Calculated properties

Task: estimate the PBEsol+D3(BJ) result for tin at the germanium position in copper germanium sulfide [Cmc2$_1$] (site fraction 1/6) (remark: doubtful: it includes the strain energy of another functional's geometry).
Answer: substitutional energy 0.10 eV

Task: estimate the hybrid DFT (HSE06) result for the Y$_3$Ge$_2$(100) surface [P4/mbm] (3.8 Å thick).
Answer: work function Φ 3.13 eV

Q: What does LAK give for the (010) surface of In3AlN3P [Cm] (3.6 Å film) (remark: doubtful: it includes the strain energy of another functional's geometry)?
A: The specific surface energy is 1.29 J m⁻².

Q: What does DFT (PBEsol) give for NiPdPtFe [I-4m2]?
A: The single-crystal elastic constant C12 is 173.9 GPa, the single-crystal elastic constant C13 is 187.1 GPa, the single-crystal elastic constant C33 is 292.8 GPa, the single-crystal elastic constant C44 is 129.0 GPa, the largest single-site spin moment (m$_{max}$) is 3.087 μ_B and the Voigt-Reuss-Hill Poisson ratio ν$_{VRH}$ is 0.311.

Q: What does GW (G0W0 from r2SCAN) give for ordered AgAlS$_{0.5}$Se$_{1.5}$ [C2]?
A: The theoretical E$_g$^dir is 2.636 eV.

Q: What does PET-OMat-S (machine-learned potential) give for PdNiCo$_6$Fe$_6$ [Amm2]?
A: The atomic volume is 11.7 Å3/atom.

Q: What does DFT (r2SCAN) give for the Bi$_2$SSe$_2$(001) surface [Pnma] (17.3 Å thick)?
A: The ionization potential (IP) is 5.51 eV.

Q: What does hybrid DFT (HSE06) give for a neutral Sb interstitial in In5Al3Sb8 [Cm] (48-atom cell, from the pure elements) (remark: doubtful: it includes the strain energy of another functional's geometry)?
A: The ΔE$_f$ is 2.64 eV.

Task: estimate the DFT (PBEsol) result for a neutral strontium vacancy (next to 4 Au and 8 P) in AuSrP [Pmmm] (24-atom host supercell).
Answer: density of states N(E) averaged over approximately E$_F$ ± 0.4 eV 0.322 states/eV per atom

Q: What does MACE-MPA-0 (machine-learned potential) give for Ca2PdRh3Ge2P2 [C2]?
A: The incompressibility is 92 GPa.

Task: estimate the HISS result for a slab cut parallel to the (101) plane of InAg$_2$Sr$_2$ (about 9 Å thick, orientation given in the ordered crystal's axes, with sodium in place of the outermost strontium).
Answer: work function Φ 2.86 eV

Task: estimate the r2SCAN+rVV10 result for the SnFeRuZr(110) surface [F-43m] (8.9 Å thick).
Answer: density of states N(E) averaged over approximately E$_F$ ± 0.2 eV 0.621 states/eV per atom, electron spin polarization in an energy window around E$_F$ -2.27 % and largest single-site spin moment (m$_{max}$) 2.724 μ_B

Q: What does hybrid DFT (HSE06) give for the Zr$_2$Mn$_2$CGe$_2$(100) surface [I4/mmm] (5.7 Å thick)?
A: The theoretical E$_{gap}$ is 0.00 eV.

Q: What does vdW-DF-cx give for WTa$_2$HfC$_4$ [Cm]?
A: The enthalpy of formation is -0.64 eV per atom.

Q: What does r2SCAN+rVV10 give for N substituting for O in Li6CoO4 [P42/nmc] (1 in 16)?
A: The total spin moment m$_s$ of the cell is 13 μ_B and the largest single-site spin moment (m$_{max}$) is 2.655 μ_B.

Q: What does optB88-vdW give for a neutral lanthanum vacancy (next to 3 Pd) in Pd$_5$PtLa$_8$ [I-4] (relative to the pure elements, supercell of 28 atoms) (remark: doubtful: it includes the strain energy of another functional's geometry)?
A: The ΔE$_f$ is 1.54 eV.